Computed values

formula & space group & case & functional & remark & result \\
\hline
a-InGaO (In:Ga = 1:5) & - & O atom (bonded to 3 Ga; 2.65 Å from the defect) at an O vacancy holding one H (charge +1; as H on metal; the missing O was bonded to 3 Ga; nearest metals Ga at 1.9 Å, Ga at 2.1 Å, Ga at 2.3 Å, In at 3.0 Å and Ga at 3.4 Å) & HSE06 on r2SCAN geometries & such values missed their lab check; a learned potential made the glass & oxygen-17 quadrupolar coupling C_Q 5.69 MHz \\
ZrNi$_{2}$Si$_{2}$ & I4/mmm & no grain boundaries, completely diffuse surface scattering, orientation average & PBEsol + a Boltzmann size-effect model & not checked against measurements; its bulk resistivity comes from a calculation that missed its lab check & 295 K resistivity of a square nanowire, 5 nm × 5 nm cross-section 33.1 μΩ·cm; 295 K resistivity of a square nanowire, 10 nm × 10 nm cross-section 22.9 μΩ·cm; 295 K resistivity of a square nanowire, 20 nm × 20 nm cross-section 17.8 μΩ·cm; 295 K resistivity of a square nanowire, 50 nm × 50 nm cross-section 14.8 μΩ·cm \\
cation–anion codoped Pca2₁ HfO$_{2}$ (Ta on 6.25% of cation sites, N on 3.12% of anion sites) & - & stress-free, one Hf$_{30}$Ta$_{2}$O$_{62}$N$_{2}$ SQS, monodomain, 1 = long axis, 3 = polarization direction with fluorite as the nonpolar reference & r2SCAN+rVV10 & not checked against measurements & C$_{11}$ 407 GPa; C$_{22}$ 422 GPa; C$_{33}$ 417 GPa; C$_{23}$ 137 GPa; C$_{13}$ 118 GPa; C$_{12}$ 154 GPa \\
H loss from Ti(CH$_{3}$)$_{2}$* to give Ti(CH$_{2}$)(CH$_{3}$)* and H* on the Si-terminated (210) facet of TiSi (axis convention b < c < a) & - & - & harmonic transition-state theory on rev-vdW-DF2 & this method missed its lab check on barriers & 200 °C forward rate constant, log10(k/s⁻¹) 3.3; 300 °C forward rate constant, log10(k/s⁻¹) 5.1; 400 °C forward rate constant, log10(k/s⁻¹) 6.3; log10 of the backward rate constant in site⁻¹ s⁻¹ at 300 °C and unit coverages 7.7 \\